Computed values

compound & space group & case & method & remark & spin polarization near the Fermi level [%] \\
\hline
tetragonal Fe2 O6 Pb1 Zr1 & P4/mmm, tetragonal & under an applied pressure of 6 GPa & DFT (PBEsol) & doubtful & -54.39 \\
lambda-Fe$_2$W & - & - & DFT (PBE) & doubtful: the average over energy may be far from the value at the Fermi level itself, and can even change the other way & 6.97 \\